Calculated properties

crystal, space group, method, result
Y2Cu2Sb, P4/mbm, r²SCAN, plasma frequency 2.98 eV; rms Fermi velocity 3.42 ×10⁵ m/s; resistivity times mean free path 24.0 ×10⁻¹⁶ Ω m²; lowest plasma frequency 2.56 eV; highest plasma frequency 3.67 eV; resistivity times mean free path along best axis 15.8 ×10⁻¹⁶ Ω m²
Ir3Rh2, #139, r²SCAN, plasma frequency 9.26 eV; rms Fermi velocity 6.70 ×10⁵ m/s; resistivity times mean free path 4.05 ×10⁻¹⁶ Ω m²; lowest plasma frequency 8.62 eV; highest plasma frequency 9.56 eV; resistivity times mean free path along best axis 3.74 ×10⁻¹⁶ Ω m²
InLa2Y2, #166, r²SCAN, plasma frequency 2.78 eV; rms Fermi velocity 3.32 ×10⁵ m/s; resistivity times mean free path 22.4 ×10⁻¹⁶ Ω m²; lowest plasma frequency 2.07 eV; highest plasma frequency 3.07 eV; resistivity times mean free path along best axis 18.8 ×10⁻¹⁶ Ω m²
Ag6NbCl12, R-3, r2SCAN+rVV10, plasma frequency 1.02 eV; rms Fermi velocity 1.33 ×10⁵ m/s; resistivity times mean free path 70.9 ×10⁻¹⁶ Ω m²; lowest plasma frequency 0.33 eV; highest plasma frequency 1.22 eV; resistivity times mean free path along best axis 49.3 ×10⁻¹⁶ Ω m²
CaAg4Al8Si, P4mm, r²SCAN, plasma frequency 4.76 eV; rms Fermi velocity 7.67 ×10⁵ m/s; resistivity times mean free path 17.9 ×10⁻¹⁶ Ω m²; lowest plasma frequency 2.84 eV; highest plasma frequency 5.48 eV; resistivity times mean free path along best axis 14.1 ×10⁻¹⁶ Ω m²
Cu5Si2Te7, #5, r2SCAN+rVV10, plasma frequency 2.25 eV; rms Fermi velocity 3.97 ×10⁵ m/s; resistivity times mean free path 41.8 ×10⁻¹⁶ Ω m²; lowest plasma frequency 1.90 eV; highest plasma frequency 2.43 eV; resistivity times mean free path along best axis 36.1 ×10⁻¹⁶ Ω m²
AlPt5Sc4, #123, r²SCAN, plasma frequency 5.77 eV; rms Fermi velocity 7.09 ×10⁵ m/s; resistivity times mean free path 11.0 ×10⁻¹⁶ Ω m²; lowest plasma frequency 3.37 eV; highest plasma frequency 6.65 eV; resistivity times mean free path along best axis 8.68 ×10⁻¹⁶ Ω m²
PSbY3, #62, r2SCAN+rVV10, plasma frequency 1.74 eV; rms Fermi velocity 2.32 ×10⁵ m/s; resistivity times mean free path 40.0 ×10⁻¹⁶ Ω m²; lowest plasma frequency 1.23 eV; highest plasma frequency 2.18 eV; resistivity times mean free path along best axis 28.4 ×10⁻¹⁶ Ω m²
Sc4GeSbTe2, P2/m, r²SCAN, plasma frequency 3.25 eV; rms Fermi velocity 5.59 ×10⁵ m/s; resistivity times mean free path 26.5 ×10⁻¹⁶ Ω m²; lowest plasma frequency 3.07 eV; highest plasma frequency 3.39 eV; resistivity times mean free path along best axis 25.3 ×10⁻¹⁶ Ω m²
Ni8Bi8SI, P4, r²SCAN, plasma frequency 2.38 eV; rms Fermi velocity 3.13 ×10⁵ m/s; resistivity times mean free path 28.7 ×10⁻¹⁶ Ω m²; lowest plasma frequency 1.49 eV; highest plasma frequency 3.54 eV; resistivity times mean free path along best axis 13.0 ×10⁻¹⁶ Ω m²
Ba2FeCmO6, #225, r2SCAN+U, plasma frequency 2.23 eV; rms Fermi velocity 3.76 ×10⁵ m/s; resistivity times mean free path 41.3 ×10⁻¹⁶ Ω m²; spin polarisation of current 100 %
Sr2Pt3CuAl4, P-4m2, r²SCAN, plasma frequency 4.66 eV; rms Fermi velocity 5.87 ×10⁵ m/s; resistivity times mean free path 13.7 ×10⁻¹⁶ Ω m²; lowest plasma frequency 3.47 eV; highest plasma frequency 5.16 eV; resistivity times mean free path along best axis 10.9 ×10⁻¹⁶ Ω m²